Calculated properties

We ran scalar-relativistic ωB97M-V on an isolated He⁰–Ru⁰ atom pair (lowest state found, referenced to the free atoms) (remark: not checked against measurements) and found that its pair interaction energy at an interatomic distance of 0.3 Å is 788.9 eV, its pair interaction energy at an interatomic distance of 0.35 Å is 554.2 eV, its pair interaction energy at an interatomic distance of 0.4 Å is 393.9 eV, its pair interaction energy at an interatomic distance of 0.45 Å is 283.5 eV, its pair interaction energy at an interatomic distance of 0.5 Å is 206.9 eV and its pair interaction energy at an interatomic distance of 0.6 Å is 115.2 eV.

We ran r2SCAN + transition-state theory with a kT/h prefactor on a dangling bond on an In atom bonded to two P and one O, close to the interface of In-terminated InP(001) with Al2O3 (0.4 Å into the InP from interface 2, the lower cation-terminated (001) face of InP against Al2O3, total charge 0, reaction: In• + H2O → In-OH + H) (remark: one path at one site in one model; the released atom ends up bonded, not free; the products have a lower arrangement; not checked against measurements) and found that its log10 of the ZPE-corrected reverse rate constant in s⁻¹ at 125 °C is 9.4 and its log10 of the ZPE-corrected reverse rate constant in s⁻¹ at 400 °C is 11.1.